We ran PBEsol on C15 TaV2 (#227) and found that its lattice parameter a is 7.051 Å, its ρ is 10.72 g/cc, its average nearest-neighbor distance is 2.636 Å and its mean interatomic distance between tantalum and its 16 nearest neighbouring atoms is 2.956 Å. As measured, TaV2 (Fd-3m) has a = 7.16 Å (MgCu2 type, neutron diffraction).
When BaSrCaMg (#99) (periodic 1/1 multilayer) is calculated with OFR2, the atomic volume is 43.7 Å³/atom.
When Si2SnGe (#115) (periodic 1/1 multilayer) is calculated with r2SCAN, the ρ is 4.253 g/cc, the average nearest-neighbor distance is 2.474 Å, the lattice parameter a is 4.082 Å, the unit-cell edge length c is 5.800 Å, the mean interatomic distance between germanium and its 4 nearest neighbouring atoms is 2.443 Å and the mean interatomic distance between tin and its 4 nearest neighbouring atoms is 2.567 Å.
When Cr4CoNiB4 (Pmmm) (1 + 1 superlattice) is calculated with MACE-MPA-0 (machine-learned potential), the VRH shear modulus G is 181.8 GPa, the E_Hill is 451.9 GPa, the polycrystalline Poisson's ratio ν (Hill average) is 0.242, the longitudinal wave speed cL in a polycrystal is 8.712 km s⁻¹, the speed of sound (shear waves, polycrystal) is 5.080 km s⁻¹ and the Debye temperature from elastic constants is 815.9 K.
We ran LDA on Os8AlGa (#83) (periodic 1/1 multilayer) and found that its DOS near EF (about ±0.4 eV) is 0.965 states/eV per atom.
When AlGaTeSSe (#7) (periodic 2/2 multilayer) is calculated with PET-OMAD-S (machine-learned potential), the E_form is -0.60 eV/atom.
We ran SCAN on Mo2AsP (#25) (periodic 1/1 multilayer) and found that its E_form is -0.45 eV/atom.
When PdRhAl4 (#123) (periodic 1/1 multilayer) is calculated with MACE-MPA-0 (machine-learned potential), the VRH shear modulus G is 35.10 GPa, the E_Hill is 94.93 GPa, the polycrystalline Poisson's ratio ν (Hill average) is 0.352, the longitudinal wave speed cL in a polycrystal is 5.475 km s⁻¹, the speed of sound (shear waves, polycrystal) is 2.615 km s⁻¹ and the Debye temperature from elastic constants is 339.8 K.